Simulation summary

TASK gives an O vacancy with 2 neighboring O replaced by 2 N, near the a-Al<sub>2</sub>O<sub>3</sub>/a-InGaZnO<sub>4</sub> interface (0.7 Å into the amorphous InGaZnO4 from interface 2) (remark: one site in one model; the defect moves or rebonds away from this site; includes a wider rearrangement of the stack; an unsure charge correction; the same calculation in HSE06 missed its lab check) an E(+4/+1) − E<sub>V</sub>, with E<sub>V</sub> of amorphous InGaZnO<sub>4</sub> of 1.13 eV and an E(+4/0) − E<sub>V</sub>, with E<sub>V</sub> of amorphous InGaZnO<sub>4</sub> of 1.18 eV. r²SCAN predicts that an O vacancy near the interface of amorphous SiO2 on amorphous InGaZnO4 (model 2) (1.7 Å into the amorphous SiO2 from interface 1, at a site bonded to 2 Si) (remark: one site in one model; a metastable level in HSE06; a nearby site is lower; a lower state of another sort isn't counted; includes a wider rearrangement of the stack; not converged with the cell's size; the same calculation in HSE06 missed its lab check) has an E(+1/0) − E<sub>V</sub>, with E<sub>V</sub> of amorphous InGaZnO<sub>4</sub> of 1.09 eV.